Within r2SCAN+rVV10, near-interface V_O, amorphous Al₂O₃ on 1L WSe₂ (5.8 Å into the amorphous Al2O3 from interface 1, at a site bonded to 4 Al) (remark: one site in one model; one charge is only metastable; the glass itself may hold the carrier; an unsure charge correction; a lower structure may be missing; the same calculation in HSE06 missed its lab check) is found to have a (+2/+1) charge transition level above the VBM of monolayer WSe₂ of 2.35 eV and a (+2/0) charge transition level above the VBM of monolayer WSe₂ of 1.75 eV.

Within HISS, a missing W atom near the interface between an h-BN overlayer and monolayer WSe₂ (3.2 Å into the monolayer WSe2 from interface 2, at a site bonded to 6 Se) (remark: one site in one model; one charge is only metastable; includes a wider rearrangement of the stack; the carrier is trapped on other atoms nearby; not converged with the cell's size; the same calculation in HSE06 missed its lab check) is found to have a (-2/-3) charge transition level above the VBM of monolayer WSe₂ of 1.97 eV.

Within TASK, a Se vacancy with added H near the interface of amorphous HfO₂ on monolayer WSe₂ (1.6 Å into the monolayer WSe2 from interface 1) (remark: one site in one model; one charge is only metastable; includes a wider rearrangement of the stack; its depth differs with its charge; the same calculation in HSE06 missed its lab check) is found to have a (-2/-3) charge transition level above the VBM of monolayer WSe₂ of 1.79 eV.